Computed values

TiN(111), with a full layer of O in the places of the next N, and H on one O in three versus amorphous HfO2 with 6.7 OH per nm², initial uptake of tetrakis(dimethylamido)hafnium after the inhibitor trimethoxy(propyl)silane (100 Pa; a layer with a one-molecule gap in each cell wherever it stays), precursor at 10 Pa by transition-state theory on optB88-vdW//r2SCAN+rVV10 (no better than guessing on published processes) (remark: r2SCAN+rVV10 missed its lab check on sticking probabilities; first steps on ideal surfaces, not a film's selectivity; one patch of a glass that a learned potential made; the limits are for a further step that takes 1 s or no time; this approach missed its lab check on selectivity; uptake on oxidised TiN may be too high) => lower bound of log10 of the oxidized-TiN-to-HfO2 uptake-rate ratio at 150 °C 2.5, upper limit of log10 of the uptake rate on oxidised TiN over that on HfO2 at 150 °C 7.7